First-principles data

DFT (PBEsol) gives EuAuSb (space group P63/mmc) a μ_spin(Eu) of 6.82 μB.
When GdB6 (Pm-3m) is measured, the bulk modulus is 190 GPa (single crystal, 298 K, X-ray compression). revPBE+D3 gives GdB6 (space group Pm-3m) a K_0 of 176 GPa.